Simulation summary

r2SCAN+rVV10 run on amorphous SiO2 with 4.1 OH per nm², methanesulfonic acid adsorbed, 1.45 nm² cell (remark: one patch of a glass that a learned potential made; the slab has a lower form) finished: shortest H–O distance between the molecule and the surface (H in the molecule, O in the surface) = 1.59 Å, shortest O–H distance between the molecule and the surface (O in the molecule, H in the surface) = 1.75 Å, max. Δd/d0 of the molecule's O-H bonds on adsorption = 4 %, net charge of the adsorbed molecule by Bader charge analysis = -0.02 e